Within HSE06 hybrid DFT, C9H15N3O6S (P-1) is found to have a theoretical minimum direct energy gap of 3.24 eV and a theoretical band gap with SOC of 3.23 eV.
orthorhombic AlF₆KMg (Imma) was studied in HSE06 hybrid DFT, where its theoretical minimum direct energy gap equals 8.94 eV and its theoretical band gap with SOC equals 8.72 eV.
monoclinic Br₄MgPu (P2/m) was studied in HSE06 hybrid DFT, where its theoretical minimum direct energy gap equals 0.84 eV.
Within HSE06 hybrid DFT, monoclinic Ca₄N₄U (C2/m) is found to have a theoretical minimum direct energy gap of 1.28 eV.
Within HSE06 hybrid DFT, cubic Cs₂I₆LiYb (Fm-3m) is found to have a theoretical minimum direct energy gap of 1.29 eV.
Ba2ScPuO6 (P-1) was studied in HSE06 hybrid DFT, where its theoretical minimum direct energy gap equals 2.95 eV.
Within HSE06 hybrid DFT, tetragonal BaO₄RbU (I4mm) is found to have a theoretical minimum direct energy gap of 3.68 eV.
Ag3(AsO4)2 (P21/c) was studied in HSE06 hybrid DFT, where its theoretical minimum direct energy gap equals 1.82 eV.